First-principles data

hydroxylated α-cristobalite SiO2(101) with 4.9 single silanols per nm², reaction O-TaCl4* + NH3 → O-TaCl3(NH2)* + HCl (co-reactant's ligand exchange; following O-H* + TaCl5 → O-TaCl4* + HCl; the grafted Ta is bonded to one O and one OH of the surface), 1.63 nm² surface cell by transition-state theory on r2SCAN+rVV10 (remark: this method missed its lab check on barriers; the products lie above the transition state) => log10 of the rate constant in s⁻¹ from the adsorbed state at 100 °C -6.3, log10 of the rate constant in s⁻¹ from the adsorbed state at 200 °C -2.4, log10 of the rate constant in s⁻¹ from the adsorbed state at 300 °C 0.2, log10 of the rate constant in s⁻¹ from the adsorbed state at 400 °C 2.0
the intermediate in the aqueous cleavage of the Si-O bond of Si(CH3)2(OH)-OSiH3 (a cluster model of a low-k organosilicate) by F⁻, 3 further explicit waters, etchant at 1 mol/L, associative path; at this point: adduct by B3LYP-D4/C-PCM => d(Si–O) for the bond to the leaving group 1.847 Å, silicon–fluorine distance in the new bond 1.811 Å, angle θ between the newly formed bond and the bond to the leaving group (LG) 171 degrees
substitutional nitrogen impurity (N_O) in amorphous InGaZnO4 prepared by melt quenching at 3 K/ps, averaged across sites by HSE06 (relaxed in HSE06) (remark: a learned potential made the glass; not checked against measurements, and a related check on crystals missed) => incorporation energy of ½N2 into the O vacancy (initial charge 0, final charge -1, Fermi energy at the CBM, negative if exothermic) 0.07 eV, incorporation energy of ½N2 into the O vacancy (initial charge +2, final charge -1, Fermi energy at the CBM, negative if exothermic) -0.29 eV
Si(111):H (1 H per top Si), etch step (*Si)Ge(OH)3 + HF(g) → *SiH + GeF(OH)3(g) (HF breaking the last Ge-Si back bond), 1.15 nm² surface cell by transition-state theory on HSE06-D3(BJ)//r2SCAN+rVV10 with a CCSD(T) cluster correction (remark: r2SCAN+rVV10 missed its lab check on barriers) => log base 10 of the number of barrier crossings per second per open site from the gas at 25 °C and 1 Torr -28.1, log base 10 of the number of barrier crossings per second per open site from the gas at 250 °C and 1 Torr -15.3, log base 10 of the number of barrier crossings per second per open site from the gas at 600 °C and 1 Torr -8.4, log10 of the rate constant in s⁻¹ for reaction from the adsorbed state at 25 °C -25.3, log10 of the rate constant in s⁻¹ for reaction from the adsorbed state at 250 °C -9.3, log10 of the rate constant in s⁻¹ for reaction from the adsorbed state at 600 °C -0.7
rhombohedral YOF, substitutional indium on the yttrium site by r2SCAN with HSE06 band edges (remark: such peaks were too low in GaN) => E_em (radiative h⁺ capture, initial charge -2) 3.51 eV
MoOCp adsorbed on Mo(110) by rev-vdW-DF2 (remark: this method missed its lab check) => energy of formation from Mo(s), CH4(g), H2O(g) and H2(g) 2.94 eV
NbAs [I41md], free-standing 0.44 nm diameter [100] nanowire, 3 atoms per repeat, as NbAs2, 300 K, current along the wire by PBEsol on rescaled r2SCAN geometries (remark: not checked against measurements; very sensitive to the Fermi level) => ballistic conductance for a Fermi level shift of -0.2 eV 2.64 G₀, ballistic conductance for a Fermi level shift of -0.1 eV 2.19 G₀, ballistic conductance for a Fermi level shift of +0.1 eV 0.560 G₀, ballistic conductance for a Fermi level shift of +0.2 eV 0.776 G₀
gas-phase reaction Al(CH3)ClF → Al(CH3)F + Cl by a collision-limit estimate on CCSD(T)//PBE0-D3(BJ) with Lindemann falloff (remark: not checked against measurements) => log10 of the upper-bound rate coefficient in s⁻¹ (300 °C, 100 Pa N2 buffer gas) -28.7
amorphous In-Ga-O with In:Ga = 1:2, Ga atom (bonded to 4 O; 3.65 Å from the defect) at an O vacancy (charge +2; the missing O was bonded to 1 In and 2 Ga; nearest metals Ga at 1.7 Å, Ga at 1.9 Å, In at 2.2 Å, In at 3.2 Å and Ga at 3.5 Å) by r²SCAN (remark: such values missed their lab check; a learned potential made the glass) => gallium-71 quadrupolar coupling C_Q -13.8 MHz, η (EFG) 0.23
amorphous In-Ga-O with In:Ga = 3:1, O atom (neighbours Ga at 1.90 Å (which has 5 O), In at 2.10 Å (5 O), In at 2.20 Å (6 O), In at 2.32 Å (6 O)), quenched sample no. 3, free of defects by LAK ΔSCF on r2SCAN geometries (remark: not checked against measurements; a learned potential made the glass) => O 1s core-level binding energy shift relative to the O average in the defect-free film 0.30 eV
dissociative electron attachment to gas-phase RhHCl2 yielding RhCl2⁻ + H by r2SCAN-D4//ωB97X-D3(BJ) (remark: not checked against measurements; a ground state's spin is unsure) => 0 K thermochemical threshold energy -0.62 eV
gaseous PbF3⁻, singlet, anion of: lead trifluoride by ωB97X-D3(BJ) => q_Hirshfeld(Pb) 0.34 e, Hirshfeld net atomic charge on each fluorine -0.45 e
OH-terminated MgO(111) with a bridging OH density of 13.1 nm⁻², surface O atom (bonded to H and 3 Mg, and to Al of the adsorbate; donating an H bond to O; 0.3 Å above the adsorbate-free surface's top heavy atom) beside intact adsorbed AlMe3, coverage 1.09 × 10¹⁴ cm⁻² by PBEsol ΔSCF on r2SCAN+rVV10 geometries (remark: its lab check passed, but had no case like this) => O 1s core-level binding energy (CLBE, from the surface's pre-adsorption vacuum level, aligned to one measured peak) 534.73 eV, O 1s BE shift from the substrate signal 2.37 eV
(0001) surface of GaN, three quarters of its topmost gallium atoms capped by OH and the remainder by H2O, following adsorption of 3.8 HF per square nanometer, reaction HF(g) → HF(surface, split or whole), 1.05 nm² surface cell by rev-vdW-DF2//r2SCAN+rVV10 (remark: not checked against measurements; a rebuilt layer, which a real surface needn't reach; the polar slab has an unscreened field; the starting surface has a lower form) => mean reaction energy between zero coverage and this coverage -0.94 eV, average ΔE of reaction over the coverage range from 1.9 per nm² to the present coverage -0.80 eV
bare W(110), reaction ZnEt2 → ZnEt* + Et* (dissociative adsorption), 1.13 nm² cell by r2SCAN+rVV10 (remark: not checked against measurements) => E_ads of the unreacted molecule (negative = bound) -2.23 eV, reaction energy with the separated reactants as the zero of energy, to the product -3.10 eV, best-site reaction energy, separated reactants to product (best of the sites found) -3.15 eV
bare (0001)-oriented β-Si3N4 surface, Si atom (bonded to 4 Cl, and to N of the surface) of intact adsorbed SiCl4, coverage 0.67 × 10¹⁴ cm⁻² by r2SCAN on r2SCAN+rVV10 geometries (remark: the surface is metastable, as it has a lower form; at best metastable, as a reacted form is lower; less sure, as electrons probably drifted into a level that the hole pulls down) => Bader atomic charge q(Si) in the core-hole final state, hole charge counted 2.08 e, increase in the adsorbate's Bader electron population with the core hole (an overestimate of the charge transfer) 0.65